Simulation summary

Q: What does PBEsol ΔSCF on r²SCAN+rVV10 geometries give for a surface Co atom (bonded to H and 9 Co, and to Ge of the adsorbate; 0.1 Å above the adsorbate-free surface's top heavy atom; one of 2 alike) beside the adsorbed product of the step GeH4 → GeH3* + H* on clean Co(0001) (at a coverage of 1.19/nm²) (remark: its lab check passed, but had no case like this; its calibration, in a metal, may not carry over; the product may have lower forms; about the mean of a spin-split line)?
A: The Co 2p3/2 core-level binding energy relative to E<sub>F</sub> (calibrated against one experimental peak) is 778.32 eV.